First-principles data

PBEsol predicts that tetragonal VNi₂Zn (P4/mmm, No. 123) has an elastic Debye temperature θ_D of 469.5 K. PBEsol gives MgCd3SSe3 (R3m) an elastic Debye temperature θ_D of 200.9 K. GFN1-xTB (tight binding) gives orthorhombic In₅NP₄ (Imm2, No. 44) an elastic Debye temperature θ_D of 264.5 K. PBEsol predicts that tetragonal Na₂CdSnTe₄ (I4̄, No. 82) has an elastic Debye temperature θ_D of 100.7 K. r2SCAN predicts that Si7Sn (I-42m) has an elastic Debye temperature θ_D of 531.2 K. PBEsol gives monoclinic Mg₂CoZn₂In (C2/m, No. 12) an elastic Debye temperature θ_D of 376.5 K. PBEsol gives orthorhombic AgSnSb₂ (Cmmm, No. 65) an elastic Debye temperature θ_D of 175.0 K. PBEsol gives orthorhombic K₂Pd₃Te₄ (Fmmm, No. 69) an elastic Debye temperature θ_D of 120.8 K. PBEsol gives tetragonal LuPd₂Ag (P4/mmm, No. 123) an elastic Debye temperature θ_D of 271.1 K. PBEsol gives tetragonal AgZn₂BO₄ (I4̄2m, No. 121) an elastic Debye temperature θ_D of 409.9 K. PET-OMAD-S (machine-learned potential) predicts that hexagonal Sc₃AlB₈ (P6/mmm, No. 191) has an elastic Debye temperature θ_D of 1058 K. PBEsol predicts that In5Sb3As2 (C2) has an elastic Debye temperature θ_D of 208.4 K. PBEsol gives monoclinic CuNi₅B₆ (Cm, No. 8) an elastic Debye temperature θ_D of 560.6 K. PBEsol predicts that tetragonal Si₅CGe₄ (I4̄m2, No. 119) has an elastic Debye temperature θ_D of 477.4 K. PBEsol predicts that orthorhombic Ta₅Zr (Cmmm, No. 65) has an elastic Debye temperature θ_D of 237.0 K. PBEsol gives YTeO (Cmce) an elastic Debye temperature θ_D of 220.8 K. PBEsol predicts that AuPdCuSn (I-4m2) has an elastic Debye temperature θ_D of 189.7 K. PBEsol gives monoclinic Mg₂Ge₃O₈ (C2/m, No. 12) an elastic Debye temperature θ_D of 519.9 K. BEEF-vdW gives tetragonal NbPt₃ (P4/mmm, No. 123) an elastic Debye temperature θ_D of 287.4 K. HSE12s predicts that tetragonal Ti₂TaBi (P4/mmm, No. 123) has an elastic Debye temperature θ_D of 329.9 K. GAM gives LiIrS2 (P-3m1) an elastic Debye temperature θ_D of 312.2 K. vdW-DF2 gives In2PdNi (P4/mmm) an elastic Debye temperature θ_D of 168.7 K. PBEsol gives rhombohedral SrNiCu₂ (R3̄m, No. 166) an elastic Debye temperature θ_D of 285.4 K. PBEsol predicts that monoclinic Zr₄CO₃ (P2/m, No. 10) has an elastic Debye temperature θ_D of 611.0 K. PBE0 gives Sr2LaRuO6 (R-3) (remark: not the ground state) an elastic Debye temperature θ_D of 386.3 K. PBEsol predicts that monoclinic FeNi₂Te₄ (C2/m, No. 12) has an elastic Debye temperature θ_D of 290.7 K. PBEsol predicts that orthorhombic Nb₂WTiSi₄ (Pmm2, No. 25) has an elastic Debye temperature θ_D of 368.6 K. PBEsol predicts that trigonal PdCuSb₂ (P3̄m1, No. 164) has an elastic Debye temperature θ_D of 236.7 K. PBEsol gives tetragonal YAgCu (I4mm, No. 107) an elastic Debye temperature θ_D of 255.2 K. PBEsol gives cubic KLiTa₂O₆ (Fm3̄m, No. 225) an elastic Debye temperature θ_D of 602.7 K. PET-OMAD-S (machine-learned potential) predicts that monoclinic KNaIn₂Br₄ (P2/m, No. 10) has an elastic Debye temperature θ_D of 150.4 K. Stillinger-Weber (force field) predicts that Cd5ZnTe4Se2 (Cm) has an elastic Debye temperature θ_D of 212.1 K.